Calculated properties

* LiBeMoO3 [P63mc]: r2SCAN+U mass density 5.13 g/cm³, energy relative to the most stable decomposition products 145 meV atom⁻¹, total DOS at the Fermi energy 0.06 per eV per atom
* BaNdON [P2₁/c]: PBE mass density 5.76 g/cm³
* sodium triborate (NaB₃O₅) [P2₁]: r²SCAN mass density 2.54 g/cm³, energy of cohesion 6.28 eV atom⁻¹ [experiment: (Na2O)0.25(B2O3)0.75 (alloy, amorphous): density 2.266 g/cm³ (annealed glass, batch composition, Archimedes in kerosene)]
* Ni₂Ir₃Be [P4/mmm]: r²SCAN mass density 16.34 g/cm³, energy of cohesion 5.85 eV atom⁻¹, total DOS at the Fermi energy 0.76 per eV per atom